Simulation summary

At the MACE-MPA-0 (machine-learned potential) level, gallium antimonate (P3<sub>1</sub>21, no. 152) shows a VRH shear modulus G of 12.31 GPa, a modulus of elasticity (Hill average) of 31.68 GPa, an elastic stiffness constant C<sub>11</sub> of 33.41 GPa, an elastic stiffness constant C<sub>12</sub> of 16.52 GPa, an elastic stiffness constant C<sub>13</sub> of 17.13 GPa and an elastic stiffness constant C<sub>33</sub> of 63.14 GPa.

According to PBEsol, MgMnOTe (Pm, no. 6) (remark: doubtful: it includes the strain energy of another functional's geometry) has an enthalpy of formation of -1.0 eV/atom.